r2SCAN meta-GGA gives He_i in Zr2AlGe in Amm2, No. 38 a binding energy of one added He atom of -2.64 eV, a volume that one added He atom takes up of 5.0 Å³ and a change of the cell's net moment with one He atom added of 0.00 μB.
Quantum ESPRESSO (ultrasoft) gives the +0.5%-strained Ir/Co2/Re1/Ag2 multilayer a work function of 4.72 eV and a cap's work of separation of 6.13 J/m².
the study of a defect (r2SCAN+rVV10, against HSE06's band edges) predicts that P_Se in Al2TeSe2 in I41md, No. 109 has a defect's formation energy in mid-gap, under the growth that favours it of 0.61 eV.
r2SCAN meta-GGA gives Li3GaO3 in P-31m, No. 162 a magnetic moment of 0.00 μB per atom.
DFT (PBE) predicts that the (110) surface of PaRu in Pm-3m (remark: perhaps lowered by a distortion) has a surface energy of 1.04 J/m².
HSE06 hybrid DFT predicts that Na3BO3 in P21/c, No. 14 has a computed band gap of 5.27 eV.
DFT (PBE) predicts that LiPt in P-6m2, No. 187 has a formation energy of -0.61 eV per atom.
DFT (PBEsol) predicts that Lu4Pd3 in I4/mmm (compare: mixture) has a volume in PBEsol of 20.92 Å³ per atom and a formation energy in PBEsol of -0.752 eV per atom.
r2SCAN meta-GGA gives Ni5Sb2 in C2/m, No. 12 a formation energy of -0.12 eV per atom. When Ni5Sb2 (β') is measured, the formation enthalpy is -153 kJ/mol.
r2SCAN+rVV10 gives the (11-20) facet of CsLaSeS in P3m1, No. 156 a surface energy of 0.66 J/m².
r2SCAN+rVV10 predicts that BeInF5 in C2/c, No. 15 has a formation energy of -3.10 eV per atom.
VASP (PBEsol with hybrid band edges) gives BAs grown in a hydrogen ambient (10^−3 bar, 900 °C, anion share 0.25) with Be at a doping level of 10^18.5 cm⁻³ and given a post-growth anneal at 575 °C (remark: an upper limit) a log10 of the compensating charge per cm³ of 12.